First-principles data

Formula	Symmetry	System	Functional	Result
AgScTeO5	Pca21	-	the learned potential PET-MAD, at its own relaxed structure and not DFT's	volume V after geometry optimisation with a machine-learned force field 12.84 Å^3/atom; formation energy from a machine learning potential at its own optimized geometries -1.692 eV/atom; ML-potential decomposition energy (negative if stable, all structures relaxed with the same potential) 99 meV atom⁻¹
Ba3CS	C2/m, No. 12	-	r2SCAN	average volume per atom 37.6 Å^3/atom
MoMn	Cmme, No. 67	-	r2SCAN	calculated density 8.27 g/cm3; decomposition energy (negative if stable) 73 meV atom⁻¹; atomization energy per atom 4.36 eV/atom; DOS at the Fermi level 0.78 per eV per atom
SrAg5Bi3	P4/nmm, No. 129	-	r2SCAN	net magnetic moment μ 0.00 μB/atom
CrZn3P4	Pc, No. 7	-	r²SCAN+rVV10	calculated density 4.58 g/cm3; decomposition energy (negative if stable) 143 meV atom⁻¹; atomization energy per atom 3.08 eV/atom
AgHg2InTe4	I-42m	(001) surface	r²SCAN+rVV10	surface formation energy 0.23 J/m²
Mn2VTe5	C2, No. 5	-	r²SCAN+rVV10	net magnetic moment μ 1.38 μB/atom
CuGe3	P-3m1, No. 164	-	r2SCAN	computed band-gap energy 0.00 eV